Ti2NbAl3 (Cmmm)
functional: HSE06
electronic density of states near the Fermi level (within about 0.2 eV): 0.479 states/eV per atom
polycrystalline shear modulus in the Voigt-Reuss-Hill approximation: 84.21 GPa
Hill-averaged Young's modulus: 208.8 GPa
Poisson's ratio (Voigt–Reuss–Hill average): 0.240
aggregate compressional wave velocity VP: 7.296 km/s
aggregate shear-wave velocity VS: 4.267 km/s

ZnHf5 (P-62m)
functional: r2SCAN
electronic density of states near the Fermi level (within about 0.2 eV): 0.683 states/eV per atom
polycrystalline shear modulus in the Voigt-Reuss-Hill approximation: 58.73 GPa
Hill-averaged Young's modulus: 148.9 GPa
elastic stiffness c11: 181.5 GPa
elastic stiffness c12: 58.61 GPa
elastic stiffness c13: 72.35 GPa

NiGe2 (I4/mcm)
functional: r2SCAN
electronic density of states near the Fermi level (within about 0.2 eV): 0.437 states/eV per atom
direction-averaged ωp: 5.622 eV
intraband plasma frequency ωp (E ∥ ab): 5.787 eV
Drude plasma energy ħω_p along the c axis: 5.276 eV
direction-averaged resistivity scaling figure of merit (ρ0λ): 10.42 10⁻¹⁶ Ω m²
product of resistivity and electron mean free path in the ab plane: 9.957 10⁻¹⁶ Ω m²

Nb2SnSSe5 (P3m1)
functional: HSE06+D3(BJ)
electronic density of states near the Fermi level (within about 0.2 eV): 0.406 states/eV per atom

ε1-Cu3Ge (Pmmn), -1.5% uniaxial strain along [001]
functional: r2SCAN
electronic density of states near the Fermi level (within about 0.2 eV): 0.255 states/eV per atom
energy relative to the unstrained structure: 0.887 meV per atom
uniaxial stress σ (positive in tension): -1.710 GPa

Ta2ZrWC2 (P3m1)
functional: r2SCAN
electronic density of states near the Fermi level (within about 0.2 eV): 0.194 states/eV per atom
direction-averaged ωp: 1.770 eV
intraband plasma frequency ωp (E ∥ ab): 1.947 eV
Drude plasma energy ħω_p along the c axis: 1.348 eV
direction-averaged resistivity scaling figure of merit (ρ0λ): 55.84 10⁻¹⁶ Ω m²
product of resistivity and electron mean free path in the ab plane: 47.04 10⁻¹⁶ Ω m²

Sn4Cu3 (C2/m)
functional: r2SCAN
electronic density of states near the Fermi level (within about 0.2 eV): 0.340 states/eV per atom

Pd2HfMg (P4/mmm)
functional: HSEsol
electronic density of states near the Fermi level (within about 0.2 eV): 0.408 states/eV per atom
⟨vF⟩: 7.878 10⁵ m/s